According to ωB97M-V//ωB97X-D3(BJ), the product complex of the gas-phase ligand exchange Ni(CH2CHCH2)Cp + SiH3N(CH3)2 → Ni(N(CH3)2)Cp + SiH3CH2CHCH2 (singlet) (remark: not checked against measurements) has an enthalpy relative to the separated reactants at 298 K of 54.5 kJ/mol. According to rev-vdW-DF2, NH3/Co(0001) has a ΔZPVE on adsorption of 0.1 eV, a Bader charge on the adsorbate (net) of 0.10 e, an adsorbate-induced work function change, one adsorbate per 0.85 nm² of -1.03 eV and an ω_max of the adsorbate (harmonic) of 3427 1/cm. At the r²SCAN with half a core hole level, an O atom (neighbours Zn at 1.94 Å (which has 4 O), Zn at 1.99 Å (4 O), Zn at 2.00 Å (4 O), Zn at 2.22 Å (5 O)) in indium zinc oxide (amorphous, 1 In per 3 Zn) (defect-free quenched configuration #2, spectral broadening 1 eV, measured ZnO peak used as the energy calibration standard) (remark: not checked against measurements; a learned potential made the glass) shows a σ_peak (O K-edge absorption, 1st of 4 peaks) of 1.16 Mb, a X-ray absorption cross-section σ at the 2nd of 4 O K-edge peaks of 0.90 Mb, an O K-edge XANES intensity at the top of peak 3 of 4 (as a cross section) of 0.52 Mb and an absolute height of the 4th of 4 oxygen K-edge XAS peaks of 0.57 Mb. According to r²SCAN+rVV10//rev-vdW-DF2, atomic N adlayer on Al-terminated Al3Ti(110) (in-plane cell area 1.4 nm²) (remark: not checked against measurements; lies above a mixture of thinner and denser layers in rev-vdW-DF2) has a ΔEf per adsorbate at 2.1 nm^-2 vs. N2(g), mean of -1.45 eV and a ΔEf per adsorbate at 4.3 nm^-2 vs. N2(g), mean of -1.36 eV. According to DD-PBE0, oxygen interstitial (O_i) in amorphous In-Ga oxide with In:Ga = 1:5 (peroxide configuration when the defect charge is 0, one O coordinated to Ga at 1.93 and 2.01 Å, the other to Ga at 1.94 and 2.18 Å, Fermi energy at the conduction band edge, relative to ½O2) (remark: a learned potential made the glass; not checked against measurements, and a related check on crystals missed; a single hole may be bound too weakly; one site in one model) has a formation energy in charge state -1 of -0.42 eV. According to LAK on r²SCAN geometries, an O atom (bonded to 1 In, 1 Ga and 1 Zn at 1.86 to 2.21 Å) in amorphous InGaZnO4 of low density (5.24 g/cm³) (defect-free, quenched sample 5) (remark: such values missed their lab check; a learned potential made the glass) has a ¹⁷O C_Q of 4.92 MHz. At the harmonic transition-state theory on RPBE//rev-vdW-DF2 level, the reaction cyclo[CH2CH2CH2CH2CH2]* → cyclo[CH2CH2CH2CH2CH]* + H* on N-terminated ε-TaN(10-11) shows a log10 of the forward rate constant in s⁻¹ at 200 °C of 7.3, a log10 of the forward rate constant in s⁻¹ at 300 °C of 8.2, a log10 of the forward rate constant in s⁻¹ at 400 °C of 8.7, a log₁₀(k_−1/s⁻¹), reverse step, per site with θ = 1 for each reacting adsorbate, T = 300 °C of 3.7 and a log₁₀ of the surface reaction probability per collision from the gas phase at 300 °C of -9.1. According to r²SCAN+SOC + Boltzmann transport with a constant mean free path, hexagonal SrIn2 in P63/mmc (r²SCAN geometry) (remark: the same calculation in r2SCAN missed its lab check; the mean Hall coefficient's sign depends on the scattering that is assumed; may not be converged; so anisotropic that a polycrystal's value can lie far from the mean) has an ordinary Hall coefficient R0 at 295 K in a weak field parallel to a (negative for electron-like carriers) of -18.3 ×10⁻¹⁰ m³/C, a low-field ordinary RH (295 K, H ∥ c) of -48.9 ×10⁻¹⁰ m³/C and an ordinary ⟨RH⟩ (295 K, B → 0, orientation average) of -28.5 ×10⁻¹⁰ m³/C. According to r²SCAN+rVV10, HexSH adsorbed on hydroxylated monoclinic HfO2(-111), with 2.3 terminal OH and 2.3 bridging OH per nm² (molecular adsorption, coverage 0.76 nm⁻²) has a substrate deformation energy E_def,sub of 0.17 eV, an adsorbate deformation energy of 0.13 eV, an interaction term of the adsorption energy, with adsorbate and surface in their deformed geometries of -1.73 eV and an adsorption energy contribution from nonlocal vdW correlation of -0.63 eV. According to HSE06, Ca diffusing interstitially in zinc-blende Si0.5Ge0.5 (an ordered alloy, path: the lowest for long-range travel, charge +2) (remark: not checked against measurements) has a barrier height for migration of 1.58 eV, a pressure derivative of the migration barrier, dE_m/dP of 4.7 Å3, a dE_m/dε for in-plane biaxial strain, (001) plane (ε > 0 in tension) of -32 meV/%, a (∂Em/∂ε)_min over orientations, uniaxial stress along [110], tension positive of -71 meV/% and an upper limit over orientations of the slope of hopping barrier versus tensile strain, uniaxial loading along [110] of 40 meV/%. At the r²SCAN on r²SCAN+rVV10 geometries level, an unsupported 6-cation-layer (011) slab cleaved from ferroelectric o-Hf0.5Zr0.5O2 (Pca21) (polar axis along c, alternating Hf and Zr planes, clean surfaces) (remark: not checked against measurements; includes the effect of the field from its faces' net charge; it may have no barrier to the lower form; only metastable) shows a surface excess energy per unit area relative to the parent crystal, averaged over both sides of 1.859 J/m^2 and a ΔE vs. bulk monoclinic (P21/c) of 779.6 meV per cation. At the ωB97M-V/SMD//B3LYP-D4 with no outer waters level, [SnF(OH)2]- (solvent: water) (trigonal pyramid, spin singlet) shows an intrinsic atomic orbital partial charge on tin of 1.05 e, an IAO partial charge on coordinated F of -0.74 e, an IAO charge per coordinated OH group (avg.) of -0.65 e and an intrinsic atomic orbital (IAO) charge of the most positive hydrogen of 0.371 e. According to RPBE-D3//r²SCAN+rVV10, MoO2Cl2 on Si(100)(2×1) with a single NH2 and a single H on each dimer, the NH2 groups aligned on one side of the row (molecular adsorption, coverage 0.85 nm⁻²) (remark: not checked against measurements; at best metastable, as a reacted form is lower in r2SCAN+rVV10) has an adsorption energy E_ads (negative = exothermic) of -1.02 eV. According to RPBE//r²SCAN+rVV10, initially bare Ru(10-10), after adsorbing 8.7 O per nm² (0.92 nm² cell) (remark: r2SCAN+rVV10 missed its lab check on level shifts; r2SCAN+rVV10's magnetism here may be an artefact) has a WF of 5.83 eV and a change in work function from the unmodified surface of 1.26 eV. At the ωB97M-V//ωB97X-D3(BJ) level, the gas-phase dissociation norbornadiene → C7H7 (SMILES C1=CC2C=C[C]1C2) + H (parent molecule: bicyclo[2.2.1]hepta-2,5-diene) (remark: not checked against measurements) shows an energy required to break the bond at T = 0 K of 4.67 eV. At the LDA level, Sr-doped rutile TiO2 with 1 Sr replacing Ti and 1 O vacancy per 16 formula units (most stable configuration found, cell and ions fully relaxed, Cm symmetry, ideal rutile axes (a ≤ b)) (remark: not checked against measurements; the rutile cell is partly reconstructed; the rutile cell can't hold a distortion that may lower it; the cell is polar, so this may be a frozen ferroelectric's response; undoped rutile TiO2 comes out much too soft; includes local shifts around the defects) shows a formal-charge ionic polarization of 13.7 μC cm⁻². According to transition-state theory on optB88-vdW//r²SCAN+rVV10, the reaction N-H* + MoCl5 → N-MoCl4* + HCl at a full inhibitor layer of butanoic acid (bound by nPrCOOH + NH2* → C4H7O2* + NH3; 4.3 per nm²) on a-Si3N4 surface bearing 4.3 NH2 groups and 4.3 NH groups per nm² (10 Pa gas pressure, 1.16 nm² cell) (remark: not checked against measurements; from a constrained structure, not a true saddle; its edge-sharing tetrahedra may be unusually reactive; its electronic state is in doubt; one patch of a glass that a learned potential made; the slab has a lower form; with estimated vibrations) has an Ea(from adsorbed state, 400 °C) in the Arrhenius rate law of 1.89 eV and a decadic logarithm of the rate coefficient in s⁻¹ for reaction out of the adsorbed state at 400 °C of -3.5. According to PBE0-D3(BJ)//ωB97X-D3(BJ), the gas-phase ion-pair formation e⁻ + GaMe2(SMe) → GaMe(SMe)⁺ + CH3⁻ + e⁻ (remark: not checked against measurements) has a 0 K thermochemical limit for the reaction of 9.54 eV. At the DD-RSH-CAM level, the C interstitial (C_i) in α-GeSe in Pnma (remark: a lower state may be missing; not converged with the cell's size; a charge may not be stable; this method missed its lab check) shows a (0/+1) thermodynamic transition level above the valence band edge of 0.34 eV and a (0/+1) thermodynamic transition level below the conduction band edge of 0.95 eV. According to r²SCAN+SOC, D019 Al3Y (r²SCAN geometry) has a (ρ₀λ)_a, constant mean free path of 26.5 ×10⁻¹⁶ Ω m², a resistivity–mean free path product for transport along c, constant-λ approximation of 11.0 ×10⁻¹⁶ Ω m² and a resistivity times electron mean free path (same λ for all states, from the directional mean of the conductivity) of 18.0 ×10⁻¹⁶ Ω m². At the RPBE-D3//r²SCAN+rVV10 level, SiMe3Cl adsorbed on amorphous Al2O3 with 7.2 OH per nm² (coverage 0.90 per nm², reacted: split into SiC3H9 (on O) and Cl (unbound), 1 Si-Cl bond opened) (remark: not checked against measurements; one small patch, and a learned potential made the glass; the surface is metastable, as it has a lower form; other products may be lower) shows a reactive adsorption energy E_ads vs. gas-phase adsorbate (more negative = stronger binding) of -1.29 eV. At the rev-vdW-DF2 level, the Sb_Co defect 0.1 Å beneath the Co/Si-terminated (100) surface of CoSi (off-site relaxation of Sb) (remark: this method missed its lab check on pure metals; the clean slab may be magnetic; metastable, as the impurity lies lower away from the site) shows a substitution energy of Sb for Co (Sb referenced to gas-phase SbH3 minus 3/2 H2, Co to ferromagnetic bulk Co) of -1.12 eV. According to PBEsol, Sn-alloyed CaTiO3 perovskite with 3 Sn on the Ti sublattice per 8 formula units (single-domain crystal at 0 K modeled by one zero-stress SQS, strain held fixed, space group P1, pseudocubic lattice constants a ≤ b ≤ c) (remark: the same calculation in r2SCAN+rVV10 missed its lab check; the cell is polar, so this may be a frozen ferroelectric's response; r2SCAN+rVV10 overestimates undoped CaTiO3's permittivity) has a ⟨εs⟩ of 71.4, a static κ along the a axis of 73.1, a total (electronic + ionic) dielectric constant along b of 107 and a static relative permittivity along the c axis of 34.3. According to HSE06-D3//r²SCAN+rVV10, adsorbed SnCl4 on TMS-capped α-cristobalite SiO2(101), 2.4 O-TMS/nm² and 2.4 OH/nm² (molecular adsorption, coverage 0.61 nm⁻²) (remark: not checked against measurements; distant slab atoms move, so it may depend on the cell's size; one of several forms of this termination) has an adsorption energy E_ads (negative = exothermic) of -0.65 eV. According to LDA, iron-doped HfO2 in the polar Pca2_1 phase, Fe on 18.8% of cation sites with compensating V_O on 4.69% of O sites (stress-free, single Hf26Fe6O61 special quasirandom structure, collective polarization reversal through the Pbcm intermediate with oxygen crossing the cation planes) (remark: not checked against measurements; an electronic state is unsure) has a ferroelectric switching barrier of 153.0 meV per formula unit and an E_reversed − E_initial (dopants fixed in place) of 10.6 meV per formula unit. At the r2SCAN level, a Zn atom (bonded to 5 O; 3.80 Å from the defect) at interstitial H (charge -1; as H on metal; nearest metals Zn at 1.7 Å, Zn at 2.1 Å, Ga at 2.5 Å, In at 3.2 Å and Zn at 3.4 Å) in amorphous In-Ga-Zn-O (In:Ga:Zn = 1:3:2) (remark: such values missed their lab check; a learned potential made the glass; usually not the lowest form at this charge) shows a C_Q (e²qQ/h) of ⁶⁷Zn of -21.2 MHz and an electric field gradient asymmetry parameter of 0.44. According to r²SCAN+SOC, hexagonal LaPdP in P63/mmc (r²SCAN geometry) has a ballistic-limit conductance per cross-sectional area, current crossing the (0001) plane of 0.0604 ×10¹⁵ S/m², a ballistic-limit conductance per cross-sectional area, current crossing the (10-10) plane of 0.128 ×10¹⁵ S/m², a ballistic-limit conductance per cross-sectional area, current crossing the (11-20) plane of 0.127 ×10¹⁵ S/m² and a ballistic-limit conductance per cross-sectional area, current crossing the (10-11) plane of 0.120 ×10¹⁵ S/m². According to LAK on r²SCAN geometries, an In atom (bonded to 5 O at 2.04 to 2.23 Å) in amorphous In-Ga-Zn-O (In:Ga:Zn = 3:2:1) (defect-free, melt-quenched sample 2) (remark: such values missed their lab check, which had only other elements; a learned potential made the glass) has a ¹¹⁵In nuclear quadrupole coupling constant (C_Q) of -191 MHz. According to harmonic transition-state theory on rev-vdW-DF2, the reaction SiI* + H* → HI* + Si* on Si-terminated tetragonal MoSi2(112) (remark: this method missed its lab check on barriers; only an estimate, as no saddle converged) has a log₁₀(k_−1/s⁻¹), reverse step, per site with θ = 1 for each reacting adsorbate, T = 300 °C of 12.1. At the PBE0-D3(BJ) on r²SCAN+rVV10 geometries level, the reaction Si-O + HCl → Si-Cl + H-O of one molecule with one Si-O bond in Si2N2O glass (mean of representative bonds, n = 3) (remark: the same calculation in r2SCAN+rVV10 missed its lab check on reaction energies; a learned potential made the glass; many such bonds gave no path; at some sites the attacked bond doesn't fully break) shows a product-state energy with the free molecule plus empty glass as the zero of energy (negative = more stable) of 1.28 eV. At the PBEsol (partly with r²SCAN force constants) + T-matrix and Boltzmann transport level, a N-on-O substitution (N_O) in bixbyite In2O3 in Ia-3 (charge state +3, 2 unpaired electrons, off-center N, free-carrier scattering neglected) (remark: the same calculation in r2SCAN missed its lab check on dopants that give free carriers; the defect's scattering is probably a little low; leaves out scattering by the defect's spin or reorientation; rough, as an atom is too loosely held to be harmonic) shows a phonon thermal conductivity at 300 K and a defect density of 1 × 10¹⁷ cm⁻³ of 12.8 W/(m K), a phononic thermal conductivity at 300 K with 1 × 10¹⁸ defects per cubic centimeter of 12.6 W/(m K), a phonon contribution to the thermal conductivity at 300 K with 1 × 10¹⁹ defects per cm³ of 11.3 W/(m K) and a lattice contribution to the thermal conductivity at 300 K with 1 × 10²⁰ defects per cm³ of 7.47 W/(m K). At the r²SCAN+rVV10//rev-vdW-DF2 level, Ni(dmap)2 adsorbed on Ni(111) (dmap: 1-dimethylamino-2-propoxide) (remark: the same calculation in rev-vdW-DF2 missed its lab check) shows an E_ads (negative if bound) of -2.98 eV and a ΔEf (vs. Ni(s), CH4(g), H2O(g), NH3(g), H2(g)) of 7.85 eV.